With r2SCAN+rVV10//rev-vdW-DF2, we obtain for the surface reaction cyclo[C(CH2CH3)(O)CHCHCHCH](a) → CH3CH2C(O)CHCHCHCH(a) on the Ru(0001) facet (remark: not checked against measurements) a reaction energy (each species adsorbed separately) of -0.76 eV.